First-principles data

Co4NiSi10 (P-1), Co-site Ir (site 2 of 2), 1 out of 8 / SevenNet-0 (machine-learned potential) / substitution energy: 0.18 eV
Pd (Fm-3m) / GGA-PBEsol / density of states within about 0.2 eV of the Fermi level: 2.119 states/eV per atom / mean Fermi velocity: 2.975 10⁵ m/s
CuMnSb (I-4m2), Sb-site Sn, 1 out of 8 / GGA-PBEsol / density of states within about 0.4 eV of the Fermi level: 0.394 states/eV per atom / net spin moment of the cell: 0.061 μB / largest spin moment on one atom: 3.819 μB
Si2CGe (P-4m2) / GGA-PBEsol / lattice constant a: 3.411 Å / lattice constant c: 5.114 Å
In3AlGa2P3As3 (Cm), Ga-site Pb, 1 out of 8 / MACE-MPA-0 (machine-learned potential) / substitution energy: 1.05 eV
HgCd2S2Se (P3m1) / HSE / calculated widest gap near the Fermi level: 0.853 eV / calculated gap between filled and empty levels: 0.853 eV
CdHgTe2(11-20) surface (P3m1), 9.1 Å thick film / optB88-vdW (remark: doubtful: it includes the strain energy of another functional's geometry) / surface energy: 0.23 J/m2
Hf3ZrC2Si2 (Pm) / GGA-PBE (remark: doubtful: it includes the strain energy of another functional's geometry) / formation energy: -0.42 eV/atom
GeSb2SeTe3 (R3m), sheet, 2L / HSE03 (remark: doubtful: the step to a band edge, which was taken from another method's bands, may not hold here) / calculated band gap: 0.00 eV
NaYBi (I4/mmm), Mg substituting for Bi, 10% Mg / GGA-PBE / density of states within about 0.4 eV of the Fermi level: 0.566 states/eV per atom
rutile SnO2 (P42/mnm), (001) surface, 9.7 Å film / GGA-PBE / calculated band gap: 0.51 eV; vs measured: bulk SnO2 (rutile, P42/mnm): band gap 3.7 eV (0 K)
PbSiAsSb (R3m), sheet, 1 monolayer / HSE06@PBE / calculated band gap: 1.00 eV
ZrSnSe2S2, sheet / DFT-LDA / energy of mixing from ZrSnSe4 and ZrSnS4 as such sheets: 17.15 meV/atom
La2YLuO6(11-20) surface (P3m1), 7.5 Å thick film / SevenNet-0 (machine-learned potential) / surface energy: 0.91 J/m2
TiSnS2Se2 (Cm), sheet, 2L / GGA-PBE (remark: doubtful) / work function: 5.91 eV
TaNbP2 (Cm), neutral vacancy on the Ta sublattice (site 1 of 2), 24-atom supercell / GGA-PBE / mean outward shift of the defect site's first shell of neighbours: -0.031 Å / largest shift of a host atom: 0.074 Å